Simulation summary

LDA (VWN) predicts that TaTi3Si4 (Pmmm) has a density of states N(E) averaged over approximately E<sub>F</sub> ± 0.2 eV of 0.620 states/eV per atom.
AM05 gives Cr3Si-type Nb<sub>3</sub>Sb (-3.6% (001) biaxial strain, out-of-plane dimension fixed) (remark: doubtful) a density of states N(E) averaged over approximately E<sub>F</sub> ± 0.2 eV of 0.431 states/eV per atom.
DFT-PBE predicts that TaMo4CN4 (P-6m2) has a density of states N(E) averaged over approximately E<sub>F</sub> ± 0.2 eV of 0.421 states/eV per atom.
DFT (LDA) gives NiSi2 (Fm-3m) (-1.6% biaxial strain in the (110) plane) a density of states N(E) averaged over approximately E<sub>F</sub> ± 0.2 eV of 0.292 states/eV per atom, an avg. Fermi velocity v<sub>F</sub> of 6.331 10⁵ m/s and a strain energy of 5.790 meV atom⁻¹.
DFT-PBEsol predicts that full-Heusler MnFe<sub>2</sub>Si (uniaxial [111] strain of +2%) has a density of states N(E) averaged over approximately E<sub>F</sub> ± 0.2 eV of 1.000 states/eV per atom, an avg. Fermi velocity v<sub>F</sub> of 1.326 10⁵ m/s, a near-E<sub>F</sub> spin polarization of 97.91 %, a max. atomic spin moment m<sub>s</sub> of 2.419 μB, a strain energy of 5.569 meV atom⁻¹ and a uniaxial stress (tension positive) of 8.244 GPa.
DFT-PBEsol predicts that the Zr-Ni-Zn compound ZrNi<sub>4</sub>Zn (F-43m, No. 216) (+1.6% (110) biaxial strain, out-of-plane dimension fixed) has a density of states N(E) averaged over approximately E<sub>F</sub> ± 0.2 eV of 0.640 states/eV per atom, a strain energy of 7.937 meV atom⁻¹ and a ⟨σ<sub>∥</sub>⟩ (tension positive) of 6.375 GPa.
DFT-PBE predicts that Y2MnFeO6 (P-6m2) (remark: not the ground state) has a density of states N(E) averaged over approximately E<sub>F</sub> ± 0.2 eV of 0.278 states/eV per atom, a near-E<sub>F</sub> spin polarization of 40.63 % and a max. atomic spin moment m<sub>s</sub> of 3.248 μB.
AM05 predicts that the Ta-Ti-W compound TaTiW<sub>2</sub> (P2/m, No. 10) has a density of states N(E) averaged over approximately E<sub>F</sub> ± 0.2 eV of 1.139 states/eV per atom and an avg. Fermi velocity v<sub>F</sub> of 3.902 10⁵ m/s.